Calculated properties

## CaTa2O6 (space group P4/mmm)
DFT (LDA) results
stiffness matrix element C33: 504.2 GPa
stiffness matrix element C44: 51.67 GPa
isotropic Poisson ratio (VRH): 0.310
aggregate compressional wave velocity VP: 7.087 km s⁻¹
vt (polycrystal): 3.720 km s⁻¹
elastic Debye temperature θD: 525.8 K

## NbPt4 (space group No. 87)
DFT (PBEsol) results
stiffness matrix element C33: 387.7 GPa
stiffness matrix element C44: 136.7 GPa
isotropic Poisson ratio (VRH): 0.332
aggregate compressional wave velocity VP: 4.714 km s⁻¹
vt (polycrystal): 2.362 km s⁻¹
elastic Debye temperature θD: 317.4 K

## FeSi (space group R-3m)
DFT (r2SCAN) results
stiffness matrix element C33: 416.8 GPa
stiffness matrix element C44: 156.3 GPa
isotropic Poisson ratio (VRH): 0.291
aggregate compressional wave velocity VP: 8.069 km s⁻¹
vt (polycrystal): 4.383 km s⁻¹
elastic Debye temperature θD: 672.3 K
observed: FeSi (P213): Debye temperature 515 K (calorimetric)

## MoPtSe4 (space group No. 187)
rVV10 results
stiffness matrix element C33: 45.02 GPa
stiffness matrix element C44: 9.63 GPa
isotropic Poisson ratio (VRH): 0.303

## NaLi2P (space group No. 160)
DFT (PBEsol) results
stiffness matrix element C33: 39.81 GPa
stiffness matrix element C44: 8.20 GPa
isotropic Poisson ratio (VRH): 0.204
aggregate compressional wave velocity VP: 5.886 km s⁻¹
vt (polycrystal): 3.590 km s⁻¹
elastic Debye temperature θD: 441.0 K

## LaNi2Ga (space group No. 194)
DFT (PBEsol) results
stiffness matrix element C33: 128.2 GPa
stiffness matrix element C44: 24.97 GPa
isotropic Poisson ratio (VRH): 0.319
aggregate compressional wave velocity VP: 4.329 km s⁻¹
vt (polycrystal): 2.231 km s⁻¹
elastic Debye temperature θD: 285.4 K

## SnCd4Se5 (space group No. 82)
DFT (PBEsol) results
stiffness matrix element C33: 57.43 GPa
stiffness matrix element C44: 2.78 GPa
isotropic Poisson ratio (VRH): 0.458
aggregate compressional wave velocity VP: 3.140 km s⁻¹
vt (polycrystal): 0.878 km s⁻¹
elastic Debye temperature θD: 96.19 K

## La2CN2O2 (space group No. 164)
DFT (PBEsol) results
stiffness matrix element C33: 174.5 GPa
stiffness matrix element C44: 8.86 GPa
isotropic Poisson ratio (VRH): 0.398

## SbB3N4 (space group No. 115)
GFN1-xTB (tight binding) results
stiffness matrix element C33: 407.0 GPa
stiffness matrix element C44: 32.81 GPa
isotropic Poisson ratio (VRH): 0.351

## BaLaPd2Sb2 (space group No. 164)
hybrid DFT (HSE06) results
stiffness matrix element C33: 88.43 GPa
stiffness matrix element C44: 27.88 GPa
isotropic Poisson ratio (VRH): 0.318
aggregate compressional wave velocity VP: 3.770 km s⁻¹
vt (polycrystal): 1.947 km s⁻¹
elastic Debye temperature θD: 214.3 K

## BaPd3Ga2 (space group P6/mmm)
DFT (PBEsol) results
stiffness matrix element C33: 203.4 GPa
stiffness matrix element C44: 43.44 GPa
orientationally averaged unscreened plasma frequency: 4.764 eV
in-plane Drude plasma frequency: 2.637 eV
unscreened plasma frequency along c: 7.361 eV
direction-averaged ρλ: 19.87 10⁻¹⁶ Ω m²

## Sr2Ir2AlSi (space group No. 99)
hybrid DFT (HSE06) results
stiffness matrix element C33: 28.81 GPa
stiffness matrix element C44: 31.36 GPa
isotropic Poisson ratio (VRH): 0.159
aggregate compressional wave velocity VP: 3.697 km s⁻¹
vt (polycrystal): 2.353 km s⁻¹
elastic Debye temperature θD: 267.8 K

## ScTiP (space group No. 129)
DFT (PBEsol) results
stiffness matrix element C33: 259.6 GPa
stiffness matrix element C44: 86.75 GPa
orientationally averaged unscreened plasma frequency: 3.425 eV
in-plane Drude plasma frequency: 3.791 eV
unscreened plasma frequency along c: 2.540 eV
direction-averaged ρλ: 11.30 10⁻¹⁶ Ω m²

## Hf2TiC3 (space group No. 139)
DFT (PBEsol) results
stiffness matrix element C33: 540.5 GPa
stiffness matrix element C44: 166.8 GPa
orientationally averaged unscreened plasma frequency: 3.173 eV
in-plane Drude plasma frequency: 3.122 eV
unscreened plasma frequency along c: 3.272 eV
direction-averaged ρλ: 29.79 10⁻¹⁶ Ω m²

## La2Rh4NiPtB2 (space group I4/mmm)
hybrid DFT (HSE06) results
stiffness matrix element C33: 299.0 GPa
stiffness matrix element C44: 46.34 GPa
isotropic Poisson ratio (VRH): 0.338
aggregate compressional wave velocity VP: 4.987 km s⁻¹
vt (polycrystal): 2.469 km s⁻¹
elastic Debye temperature θD: 333.3 K

## Cd2Zn4SeTe5 (space group No. 156)
DFT (PBEsol) results
stiffness matrix element C33: 89.78 GPa
stiffness matrix element C44: 16.70 GPa
isotropic Poisson ratio (VRH): 0.320
aggregate compressional wave velocity VP: 3.577 km s⁻¹
vt (polycrystal): 1.840 km s⁻¹
elastic Debye temperature θD: 199.8 K

## La3ZnN (space group No. 123)
DFT (PBEsol) results
stiffness matrix element C33: 103.8 GPa
stiffness matrix element C44: 37.43 GPa
orientationally averaged unscreened plasma frequency: 4.405 eV
in-plane Drude plasma frequency: 4.790 eV
unscreened plasma frequency along c: 3.510 eV
direction-averaged ρλ: 12.21 10⁻¹⁶ Ω m²

## Sc2Si (space group I4/mcm)
DFT (PBEsol) results
stiffness matrix element C33: 110.9 GPa
stiffness matrix element C44: 63.27 GPa
isotropic Poisson ratio (VRH): 0.290
aggregate compressional wave velocity VP: 6.569 km s⁻¹
vt (polycrystal): 3.574 km s⁻¹
elastic Debye temperature θD: 439.2 K

## La2Rh3Zn (space group No. 166)
DFT (PBEsol) results
stiffness matrix element C33: 224.4 GPa
stiffness matrix element C44: 24.96 GPa
orientationally averaged unscreened plasma frequency: 3.875 eV
in-plane Drude plasma frequency: 3.689 eV
unscreened plasma frequency along c: 4.224 eV
direction-averaged ρλ: 14.80 10⁻¹⁶ Ω m²

## SrAg2GaSi (space group I4mm)
DFT (PBEsol) results
stiffness matrix element C33: 119.7 GPa
stiffness matrix element C44: 37.36 GPa
orientationally averaged unscreened plasma frequency: 5.498 eV
in-plane Drude plasma frequency: 4.789 eV
unscreened plasma frequency along c: 6.695 eV
direction-averaged ρλ: 13.67 10⁻¹⁶ Ω m²

## BaCa2As2 (space group No. 164)
DFT (PBEsol) results
stiffness matrix element C33: 49.54 GPa
stiffness matrix element C44: 30.34 GPa
isotropic Poisson ratio (VRH): 0.267
aggregate compressional wave velocity VP: 4.193 km s⁻¹
vt (polycrystal): 2.366 km s⁻¹
elastic Debye temperature θD: 247.0 K

## BaPtAl3 (space group I4mm)
DFT (PBEsol) results
stiffness matrix element C33: 124.1 GPa
stiffness matrix element C44: 42.56 GPa
isotropic Poisson ratio (VRH): 0.299
aggregate compressional wave velocity VP: 4.368 km s⁻¹
vt (polycrystal): 2.338 km s⁻¹
elastic Debye temperature θD: 278.9 K

## SrNi3Si2 (space group No. 191)
DFT (PBEsol) results
stiffness matrix element C33: 245.7 GPa
stiffness matrix element C44: 86.79 GPa
orientationally averaged unscreened plasma frequency: 5.158 eV
in-plane Drude plasma frequency: 4.075 eV
unscreened plasma frequency along c: 6.826 eV
direction-averaged ρλ: 9.705 10⁻¹⁶ Ω m²

## Hg2Zn4S5Se (space group R3m)
CAM-B3LYP results
stiffness matrix element C33: 134.9 GPa
stiffness matrix element C44: 26.20 GPa
isotropic Poisson ratio (VRH): 0.314
aggregate compressional wave velocity VP: 4.407 km s⁻¹
vt (polycrystal): 2.297 km s⁻¹
elastic Debye temperature θD: 271.0 K